We ran r2SCAN on a stack of monoclinic ZrO2(010) between TiN(001) electrodes (interface 1) (remark: one small model of the interface) and found that its areal density of N-Zr bonds from electrode to oxide is 6.5 per nm², its mean length of N-Zr bonds from electrode to oxide is 2.34 Å, its areal density of Ti-O bonds from electrode to oxide is 11.1 per nm² and its mean length of Ti-O bonds from electrode to oxide is 2.15 Å.